Task: estimate the HSE result for ScNaAs₂O₇ in C2, No. 5.
Answer: calculated minimum direct energy gap 5.90 eV and calculated energy gap including spin-orbit interaction 5.86 eV

Q: What does HSE give for AmKGeS₄ in P2₁, No. 4?
A: The calculated minimum direct energy gap is 2.02 eV.

Task: estimate the HSE result for C₃H₅F₅O₂S in P2₁/c, No. 14.
Answer: calculated minimum direct energy gap 6.44 eV and calculated energy gap including spin-orbit interaction 6.43 eV

Q: What does HSE give for Tl2BaCeF8 in Pmmm?
A: The calculated minimum direct energy gap is 2.12 eV, the calculated energy gap including spin-orbit interaction is 2.02 eV and the calculated direct gap Eg,dir with spin-orbit coupling included is 2.02 eV.

Task: estimate the HSE result for HoTb₂Rb₃Te₆ in C2/m, No. 12 (remark: 4f levels left out).
Answer: calculated minimum direct energy gap 2.60 eV

Task: estimate the HSE result for FeZnRb₅CsO₅ in Cm, No. 8.
Answer: calculated minimum direct energy gap 2.49 eV

Task: estimate the GW (G0W0 from r²SCAN) result for SnMgAsP in I2₁2₁2₁, No. 24.
Answer: calculated minimum direct energy gap 1.89 eV, Z_VBM 0.76, QP weight at the CBM 0.78, calculated energy gap including spin-orbit interaction 1.85 eV and calculated direct gap Eg,dir with spin-orbit coupling included 1.85 eV

Task: estimate the HSE result for Zn₂Rb₃Cs₃O₅ in Cm, No. 8.
Answer: calculated minimum direct energy gap 3.17 eV and calculated energy gap including spin-orbit interaction 3.04 eV

Task: estimate the HSE result for ilmenite-type manganese metastannate.
Answer: calculated minimum direct energy gap 2.52 eV and calculated energy gap including spin-orbit interaction 2.45 eV

Q: What does HSE give for KNaF2 in R-3m?
A: The calculated minimum direct energy gap is 8.32 eV and the calculated energy gap including spin-orbit interaction is 8.31 eV.

Task: estimate the HSE result for Sr4Al6O12(SO4) in I-43m.
Answer: calculated minimum direct energy gap 6.13 eV and calculated energy gap including spin-orbit interaction 6.13 eV

Q: What does HSE give for ThCeN₂Te in I4mm, No. 107?
A: The calculated minimum direct energy gap is 1.67 eV, the calculated energy gap including spin-orbit interaction is 1.26 eV and the calculated direct gap Eg,dir with spin-orbit coupling included is 1.30 eV.

Task: estimate the HSE result for TmTlGeCl₆ in P312, No. 149 (remark: 4f levels left out).
Answer: calculated minimum direct energy gap 4.79 eV, calculated energy gap including spin-orbit interaction 4.40 eV and calculated direct gap Eg,dir with spin-orbit coupling included 4.63 eV

Task: estimate the HSE result for InTlLiF₆ in P312, No. 149.
Answer: calculated minimum direct energy gap 1.50 eV

Q: What does HSE give for scandium tribromide in C2/m, No. 12?
A: The calculated minimum direct energy gap is 4.05 eV, the calculated energy gap including spin-orbit interaction is 3.90 eV and the calculated direct gap Eg,dir with spin-orbit coupling included is 4.00 eV.
Experimentally, ScBr3 (R-3) has an optical gap of 3.5 eV (p to d band edge, approximate, optical absorption).

Q: What does HSE give for ScFeBa₂AsO₃ in P4/nmm, No. 129?
A: The calculated minimum direct energy gap is 1.40 eV.